| compound | symmetry | system | functional | remark | surface energy [J/m2] |
|---|---|---|---|---|---|
| (10-1)-oriented K3Na2P3Si surface | P2_1/c | - | r²SCAN | - | 0.3 |
| (001)-oriented CuLiN4Ni2Sr4 surface | Fmmm | NSP calculation | r²SCAN | - | 1.2 |
| (21-30)-oriented wurtzite magnesium selenide surface | - | - | r²SCAN | - | 0.5 |
| ScFeGe | P-62m | (11-20) surface | r²SCAN | - | 1.6 |
| (110)-oriented cadmium(II) telluride surface | Pbca | - | r2SCAN+rVV10 | perhaps lowered by a distortion | 0.3 |
| CoCuBe | P4/mmm | (103) surface | GGA-PBEsol | - | 2.3 |
| (001)-oriented Cu2O5Rb3 surface | Cmcm | - | r²SCAN | - | 0.2 |
| (011)-oriented AsCr2P surface | Pmmn | - | r²SCAN | - | 1.2 |
| Ti2MnNiGe2 | Pmn21 | (011) surface | r2SCAN+rVV10 | - | 2.2 |
| (100)-oriented wurtzite-derived beryllium silicon nitride surface | - | - | r²SCAN | - | 2.6 |
| K2Na2VMo3O12 | Fmmm | (101) surface | r²SCAN | perhaps lowered by a distortion | 0.7 |
| (010)-oriented tetraboron carbide surface | Cc | - | r²SCAN | - | 3.8 |
| BaGeIrO6 | P-31c | (10-13) surface | r²SCAN | - | 0.7 |
| Ti2MnNiSi2 | Pmn21 | (103) surface | r2SCAN+rVV10 | - | 2.5 |
| (321)-oriented AgCo3O12Ru4 surface | Im-3 | - | r²SCAN | - | 1.6 |
| (100)-oriented AgGaI4 surface | I-4 | - | r²SCAN | - | 0.1 |